First-principles data

- Po2Te3 (C2/m): r2SCAN+rVV10, from the Fermi surface average unscreened plasma frequency 6.63 eV
- Sb2Te3 (Pnma, no. 62), carriers: electrons: hybrid DFT (HSE06) HSE06 minimum same-k energy spacing from the lowest conduction band to the next near the conduction band minimum (up to 5 eV) 0.00 eV
- InIr5Hf2B2 (P4/mbm, no. 127): Meep, on r2SCAN dense-line contrast of the mask 94.9 %, mask's best-focus shift between two pitches 5.3 nm
- SnBe4As11 (C2/m, no. 12): DFT (r2SCAN) net spin moment 0.00 μB/atom
- K2Sn2S3 (I213), (110) surface: r2SCAN+rVV10 surface formation energy 0.31 J/m²
- Pt3NiHf4 (Pmm2, no. 25): DFT (r2SCAN) D_calc 15.60 g/cm^3, E_hull (compound itself excluded from the hull) 15 meV atom⁻¹, cohesive energy (E_coh) 6.92 eV per atom, density of states at the Fermi level 0.45 per eV per atom
- NaHf4S7 (R3m): r2SCAN+rVV10 net spin moment 0.00 μB/atom
- C5A3 (Al6Ca5O14): DD-r2SCANH offset of the lowest direct gap above the band gap computed with DD-r²SCANH 0.01 eV